We ran transition-state theory on r²SCAN+rVV10 on HfI4 adsorbed on a full inhibitor layer of acetic acid (bound by AcOH + NH2* → C2H3O2* + NH3; 4.3 per nm²) on a-Si3N4 surface bearing 4.3 NH2 groups and 4.3 NH groups per nm² (1.16 nm² surface unit cell) (remark: not checked against measurements; one patch of a glass that a learned potential made; the slab has a lower form; with estimated vibrations) and found that its Arrhenius activation energy of molecular desorption (250 °C) is 1.44 eV, its log10 of the prefactor of molecular desorption in s⁻¹ (250 °C) is 19.2, its log10 of the rate constant of molecular desorption in s⁻¹ (150 °C) is 2.1, its log10 of the rate constant of molecular desorption in s⁻¹ (250 °C) is 5.4 and its log10 of the rate constant of molecular desorption in s⁻¹ (350 °C) is 7.6.
When PCl3 adsorbed on methyl-functionalized amorphous SiO2 (model of SiOCH) with 2.8 Si-CH3/nm² and 1.4 OH/nm² (1.45 nm² surface unit cell) is calculated with transition-state theory on rev-vdW-DF2//r²SCAN+rVV10 (remark: not checked against measurements; one patch of a glass that a learned potential made; the slab may have a lower form), the Arrhenius activation energy of molecular desorption (250 °C) is 0.36 eV, the log10 of the rate constant of molecular desorption in s⁻¹ (150 °C) is 11.8 and the log10 of the rate constant of molecular desorption in s⁻¹ (250 °C) is 12.6.
When Mo(C6H6)2 adsorbed on a full inhibitor layer of (dimethylamino)trimethylsilane (bound by SiMe3(NMe2) + H* → SiC3H9* + C2H7N; 2.7 per nm²), less one molecule per cell, on amorphous Al2O3 with 7.2 OH per nm² (1.11 nm² cell) is calculated with transition-state theory on HSE06-D3(BJ)//r²SCAN+rVV10 (remark: not checked against measurements; a structure isn't fully relaxed; one patch of a glass that a learned potential made; the slab has a lower form; with estimated vibrations), the Arrhenius activation energy of molecular desorption (250 °C) is 0.98 eV, the log10 of the rate constant of molecular desorption in s⁻¹ (150 °C) is 4.8, the log10 of the rate constant of molecular desorption in s⁻¹ (250 °C) is 7.0 and the log10 of the rate constant of molecular desorption in s⁻¹ (350 °C) is 8.5.
We ran transition-state theory on r²SCAN+rVV10 on HfCl4 adsorbed on a full inhibitor layer of iodoethane (bound by EtI → C2H4* + I* + ½ H2; 2.7 per nm²) on W (110), bare (1.48 nm² surface unit cell) (remark: not checked against measurements; with estimated vibrations) and found that its Arrhenius activation energy of molecular desorption (250 °C) is 0.45 eV, its log10 of the prefactor of molecular desorption in s⁻¹ (250 °C) is 16.5, its log10 of the rate constant of molecular desorption in s⁻¹ (150 °C) is 11.1, its log10 of the rate constant of molecular desorption in s⁻¹ (250 °C) is 12.1 and its log10 of the rate constant of molecular desorption in s⁻¹ (350 °C) is 12.8.
When HfCl4 adsorbed on a full inhibitor layer of trimethoxy(propyl)silane (bound by Si(nPr)(OMe)3 + H* → SiC5H13O2* + CH4O; 2.0 per nm²), less one molecule per cell, on amorphous TiO2 with 4.1 OH per nm² (1.46 nm² cell) is calculated with transition-state theory on optB88-vdW//r²SCAN+rVV10 (remark: not checked against measurements; one patch of a glass that a learned potential made; with estimated vibrations), the Arrhenius activation energy of molecular desorption (250 °C) is 1.80 eV, the log10 of the rate constant of molecular desorption in s⁻¹ (150 °C) is -3.6, the log10 of the rate constant of molecular desorption in s⁻¹ (250 °C) is 0.5 and the log10 of the rate constant of molecular desorption in s⁻¹ (350 °C) is 3.3.
We ran transition-state theory on ωB97M-V//r²SCAN+rVV10 on butanethiol adsorbed on OH-terminated wurtzite ZnO(0001) with a bridging hydroxyl density of 5.6 nm⁻² (1.08 nm² surface unit cell) (remark: not checked against measurements; includes a rearrangement of the surface; the polar slab has an unscreened field) and found that its Arrhenius activation energy of molecular desorption (250 °C) is 0.76 eV, its log10 of the rate constant of molecular desorption in s⁻¹ (150 °C) is 8.2, its log10 of the rate constant of molecular desorption in s⁻¹ (250 °C) is 10.0, its log10 of the rate constant of molecular desorption in s⁻¹ (350 °C) is 11.1 and its log10 of the rate constant of molecular desorption in s⁻¹ (450 °C) is 11.9.
When MoCl5 adsorbed on a full inhibitor layer of acetylacetone (enol) (bound by Hacac + OH* → C5H7O2* + H2O; 3.1 per nm²), less one molecule per cell, on a-Ta2O5 with an OH site density of 4.7 sites/nm² (1.27 nm² surface unit cell) is calculated with transition-state theory on optB88-vdW//r²SCAN+rVV10 (remark: not checked against measurements; one patch of a glass that a learned potential made; the slab has a lower form; with estimated vibrations), the Arrhenius activation energy of molecular desorption (400 °C) is 1.52 eV, the log10 of the rate constant of molecular desorption in s⁻¹ (250 °C) is 2.6, the log10 of the rate constant of molecular desorption in s⁻¹ (400 °C) is 5.9 and the log10 of the rate constant of molecular desorption in s⁻¹ (550 °C) is 8.0.
We ran transition-state theory on r²SCAN+rVV10 on bis(ethylcyclopentadienyl)ruthenium adsorbed on a full inhibitor layer of benzotriazole (bound by benzotriazole → C6H5N3*; 1.9 per nm²), less one molecule per cell, on bare Ru(0001) (1.57 nm² cell) (remark: not checked against measurements; with estimated vibrations) and found that its Arrhenius activation energy of molecular desorption (250 °C) is 1.66 eV, its log10 of the prefactor of molecular desorption in s⁻¹ (250 °C) is 18.5, its log10 of the rate constant of molecular desorption in s⁻¹ (150 °C) is -1.3, its log10 of the rate constant of molecular desorption in s⁻¹ (250 °C) is 2.5 and its log10 of the rate constant of molecular desorption in s⁻¹ (350 °C) is 5.0.
We ran transition-state theory on ωB97M-V//r²SCAN+rVV10 on (cyclopentadienyl)tris(dimethylamido)hafnium adsorbed on a full inhibitor layer of butyltrihydroxysilane (bound by Si(nBu)(OH)3 + OH* → SiC4H11O3* + H2O; 4.2 per nm²) on a-HfO2 with an OH site density of 6.7 sites/nm² (1.19 nm² surface unit cell) (remark: not checked against measurements; one patch of a glass that a learned potential made; the reference layer relaxed to a lower form; with estimated vibrations) and found that its Arrhenius activation energy of molecular desorption (250 °C) is 0.85 eV, its log10 of the rate constant of molecular desorption in s⁻¹ (150 °C) is 8.9, its log10 of the rate constant of molecular desorption in s⁻¹ (250 °C) is 10.9 and its log10 of the rate constant of molecular desorption in s⁻¹ (350 °C) is 12.2.
We ran transition-state theory on rev-vdW-DF2//r²SCAN+rVV10 on tetraisopropoxohafnium adsorbed on wurtzite CoO(0001) with 5.7 bridging OH per nm² (a model of cobalt's native oxide) (1.40 nm² cell) (remark: not checked against measurements; includes a rearrangement of the surface; this method nearly closes the oxide's gap) and found that its Arrhenius activation energy of molecular desorption (250 °C) is 2.33 eV, its log10 of the rate constant of molecular desorption in s⁻¹ (150 °C) is -5.5, its log10 of the rate constant of molecular desorption in s⁻¹ (250 °C) is -0.2, its log10 of the rate constant of molecular desorption in s⁻¹ (350 °C) is 3.4 and its log10 of the rate constant of molecular desorption in s⁻¹ (450 °C) is 6.0.
When RuO4 adsorbed on a full inhibitor layer of 1,3-dimethylimidazol-2-ylidene (bound by IMe → C5H7N2* + ½ H2; 3.4 per nm²), less one molecule per cell, on Cu (111), bare (1.48 nm² surface unit cell) is calculated with transition-state theory on rev-vdW-DF2//r²SCAN+rVV10 (remark: not checked against measurements; the inhibitors move aside, over an unknown barrier; with estimated vibrations), the Arrhenius activation energy of molecular desorption (250 °C) is 2.97 eV, the log10 of the rate constant of molecular desorption in s⁻¹ (150 °C) is -18.4, the log10 of the rate constant of molecular desorption in s⁻¹ (250 °C) is -11.6 and the log10 of the rate constant of molecular desorption in s⁻¹ (350 °C) is -7.0.
When tricarbonyl(trimethylenemethane)ruthenium adsorbed on a full inhibitor layer of trimethoxy(propyl)silane (bound by Si(nPr)(OMe)3 → SiC6H15O3* + ½ H2; 1.8 per nm²) on Pt (111), bare (1.67 nm² surface unit cell) is calculated with transition-state theory on optB88-vdW//r²SCAN+rVV10 (remark: not checked against measurements; with estimated vibrations), the Arrhenius activation energy of molecular desorption (250 °C) is 0.60 eV, the log10 of the rate constant of molecular desorption in s⁻¹ (150 °C) is 10.4, the log10 of the rate constant of molecular desorption in s⁻¹ (250 °C) is 11.8 and the log10 of the rate constant of molecular desorption in s⁻¹ (350 °C) is 12.7.
We ran transition-state theory on r²SCAN+rVV10 on (1-ethyl-1,4-cyclohexadiene)(ethylbenzene)ruthenium adsorbed on a full inhibitor layer of butanal (bound by butanal → C4H7O* + ½ H2; 5.6 per nm²), less one molecule per cell, on bare TiN(100) slab (1.78 nm² surface unit cell) (remark: not checked against measurements; with estimated vibrations) and found that its Arrhenius activation energy of molecular desorption (250 °C) is 0.64 eV, its log10 of the prefactor of molecular desorption in s⁻¹ (250 °C) is 19.1, its log10 of the rate constant of molecular desorption in s⁻¹ (150 °C) is 11.4 and its log10 of the rate constant of molecular desorption in s⁻¹ (250 °C) is 12.9.
When bis(tert-butylimido)bis(dimethylamido)molybdenum adsorbed on a full inhibitor layer of acetic acid (bound by AcOH → C2H3O* + O* + ½ H2; 3.9 per nm²) on Mo (110), bare (1.54 nm² surface unit cell) is calculated with transition-state theory on optB88-vdW//r²SCAN+rVV10 (remark: not checked against measurements; with estimated vibrations), the Arrhenius activation energy of molecular desorption (250 °C) is 1.10 eV, the log10 of the rate constant of molecular desorption in s⁻¹ (150 °C) is 6.6, the log10 of the rate constant of molecular desorption in s⁻¹ (250 °C) is 9.1 and the log10 of the rate constant of molecular desorption in s⁻¹ (350 °C) is 10.8.